Calculated properties

Crystal & Symmetry & Case & Functional & Remark & Result \\
\hline
PtYb & Pm-3m & - & PBEsol & - & density of states N(E) averaged over approximately EF ± 0.2 eV 0.220 states/eV per atom; average Fermi velocity 2.936 10⁵ m/s \\
Ta2Au & I4/mmm & - & OFR2 & - & density of states N(E) averaged over approximately EF ± 0.2 eV 0.594 states/eV per atom; average Fermi velocity 5.719 10⁵ m/s \\
ReS6W2 & Cm & - & vdW-DF & - & density of states N(E) averaged over approximately EF ± 0.2 eV 0.566 states/eV per atom \\
FeRu2V5 & I4/mmm & +2% uniaxial deformation along [001] & SCAN & - & density of states N(E) averaged over approximately EF ± 0.2 eV 0.688 states/eV per atom \\
SnTaTi2 & P42/mmc & biaxially strained by -2% in the (001) plane & PBEsol & - & density of states N(E) averaged over approximately EF ± 0.2 eV 1.608 states/eV per atom; strain-induced change in total energy 13.05 meV atom⁻¹; mean in-plane normal stress in the tension-positive convention -6.115 GPa \\
Co3FeGe & Cmcm & external pressure of 6 GPa & LDA & - & density of states N(E) averaged over approximately EF ± 0.2 eV 1.117 states/eV per atom; spin polarisation in the vicinity of the Fermi level -56.32 %; maximum site-projected spin moment 2.580 Bohr magnetons \\
CoNi3 & P-6m2 & biaxially strained by +1% in the (0001) plane & PBEsol & doubtful: the average over energy may be far from the value at the Fermi level itself, and can even change the other way & density of states N(E) averaged over approximately EF ± 0.2 eV 1.428 states/eV per atom \\
famatinite-type AsCu3Se4 & - & - & PBEsol & - & density of states N(E) averaged over approximately EF ± 0.2 eV 0.332 states/eV per atom \\
CoCuAl2 & P4/mmm & - & optB86b-vdW+SOC & - & density of states N(E) averaged over approximately EF ± 0.2 eV 0.432 states/eV per atom; maximum site-projected spin moment 0.401 Bohr magnetons; largest orbital moment magnitude on any atom 0.018 Bohr magnetons \\
Co2NiRhW2 & C2 & (001) biaxial strain, ε∥ = +1.6%, ε⊥ = 0 & r²SCAN & - & density of states N(E) averaged over approximately EF ± 0.2 eV 0.979 states/eV per atom; mean in-plane normal stress in the tension-positive convention 9.954 GPa \\
In5AsSb4 & R-3m & at 2 GPa & PBEsol & - & density of states N(E) averaged over approximately EF ± 0.2 eV 0.597 states/eV per atom \\
SrMgZn2Ga2 & P-3m1 & on the lattice of SrMgAg2Ga2 & LDA & - & density of states N(E) averaged over approximately EF ± 0.2 eV 0.433 states/eV per atom \\
Nb7W & I4/mmm & - & LDA (VWN) & - & density of states N(E) averaged over approximately EF ± 0.2 eV 1.262 states/eV per atom \\
A15 Nb3Pt & Pm-3n & - & vdW-DF3-opt2 & - & density of states N(E) averaged over approximately EF ± 0.2 eV 1.314 states/eV per atom \\
AuBiInNi3 & P-6m2 & lattice parameters set to Ni3CuInBi values & PBEsol & - & density of states N(E) averaged over approximately EF ± 0.2 eV 0.477 states/eV per atom \\
GeNi4Zn2Zr & P4/mmm & - & AM05 & - & density of states N(E) averaged over approximately EF ± 0.2 eV 0.581 states/eV per atom \\
AsNbPb & P4/nmm & - & LAK & - & density of states N(E) averaged over approximately EF ± 0.2 eV 0.492 states/eV per atom \\
tetragonal BMo2 & - & under uniaxial strain of +1% in the [001] direction, other dimensions fixed & vdW-DF3-opt1 & - & density of states N(E) averaged over approximately EF ± 0.2 eV 0.709 states/eV per atom \\
Zr2Ti2CN3 & R3m & +2.4% uniaxial strain along [0001] & v2-sregTM & - & density of states N(E) averaged over approximately EF ± 0.2 eV 0.350 states/eV per atom \\
S3Se2Sn3Te & P3m1 & biaxially strained by +0.8% in the (0001) plane & r2SCAN+D3(BJ) & doubtful: the average over energy may be far from the value at the Fermi level itself, and can even change the other way & density of states N(E) averaged over approximately EF ± 0.2 eV 0.130 states/eV per atom \\
Pd3Pt3Y2 & Pmmm & biaxially strained by +2% in the (001) plane & rMS-RPBEl & - & density of states N(E) averaged over approximately EF ± 0.2 eV 0.759 states/eV per atom; strain-induced change in total energy 7.919 meV atom⁻¹; mean in-plane normal stress in the tension-positive convention 3.445 GPa \\
CuPd & R-3m & external pressure of 3 GPa & BLYP & - & density of states N(E) averaged over approximately EF ± 0.2 eV 0.497 states/eV per atom; average Fermi velocity 5.894 10⁵ m/s \\
Y3PSb2 & P-3m1 & - & PBEsol & - & density of states N(E) averaged over approximately EF ± 0.2 eV 0.186 states/eV per atom; Voigt–Reuss–Hill shear modulus 42.30 GPa; isotropic Young's modulus in the Voigt–Reuss–Hill (VRH) scheme 106.5 GPa; elastic modulus C11 122.4 GPa; elastic modulus C12 38.78 GPa; elastic modulus C13 56.36 GPa \\
GeSe & P63/mmc & (10-10) biaxial strain, ε∥ = +2.4%, ε⊥ = 0 & OFR2 & - & density of states N(E) averaged over approximately EF ± 0.2 eV 0.190 states/eV per atom; average Fermi velocity 4.329 10⁵ m/s; strain-induced change in total energy 9.934 meV atom⁻¹; mean in-plane normal stress in the tension-positive convention 3.267 GPa \\
VReSe3Te & Pm & - & r2SCAN+D3(BJ) & - & density of states N(E) averaged over approximately EF ± 0.2 eV 0.336 states/eV per atom \\
HfPdAu & I4mm & on the lattice of HfPdCu & PBEsol & - & density of states N(E) averaged over approximately EF ± 0.2 eV 0.340 states/eV per atom; average Fermi velocity 5.838 10⁵ m/s; Voigt–Reuss–Hill shear modulus 82.69 GPa; isotropic Young's modulus in the Voigt–Reuss–Hill (VRH) scheme 226.1 GPa; elastic modulus C11 323.1 GPa; elastic modulus C12 288.9 GPa \\
CMg2NTi4 & P-3m1 & -1% uniaxial deformation along [0001] & WC & - & density of states N(E) averaged over approximately EF ± 0.2 eV 0.720 states/eV per atom \\
Co3Ni2Ru & Amm2 & - & PBEsol & - & density of states N(E) averaged over approximately EF ± 0.2 eV 1.114 states/eV per atom; spin polarisation in the vicinity of the Fermi level -19.66 %; Voigt–Reuss–Hill shear modulus 116.4 GPa; isotropic Young's modulus in the Voigt–Reuss–Hill (VRH) scheme 302.3 GPa; maximum site-projected spin moment 1.823 Bohr magnetons; ν_VRH 0.298 \\
BNi6Sc2 & Fm-3m & +1.6% uniaxial deformation along [110] & PBEsol & - & density of states N(E) averaged over approximately EF ± 0.2 eV 0.637 states/eV per atom; strain-induced change in total energy -0.673 meV atom⁻¹; uniaxial normal stress (compression negative) 0.068 GPa \\
ordered Ge1.5Si1.5C2 & R3m & external pressure of 1 GPa & r²SCAN & - & density of states N(E) averaged over approximately EF ± 0.2 eV 0.197 states/eV per atom \\
Al4CdIn2La & P4/mmm & -1.5% uniaxial deformation along [110] & mBEEF & - & density of states N(E) averaged over approximately EF ± 0.2 eV 0.325 states/eV per atom; strain-induced change in total energy 0.842 meV atom⁻¹; uniaxial normal stress (compression negative) -0.765 GPa \\
Ag6AlCd & P4/mmm & - & r2SCAN+SOC & - & density of states N(E) averaged over approximately EF ± 0.2 eV 0.293 states/eV per atom \\